First-principles data

With r2SCAN, we obtain for the point defect Vac_Te^{0} in a sheet of Li2TeI6 (63-atom cell, from the pure elements) (remark: doubtful: it includes the strain energy of another functional's geometry) an E_form of 3.88 eV.

With mBEEF, we obtain for the point defect Vac_Ti^{0} (next to 8 Ti) in cubic Ti3Ir in Fm-3m (32-atom cell, Ir-rich) (remark: doubtful: it includes the strain energy of another functional's geometry) an E_form of -0.30 eV.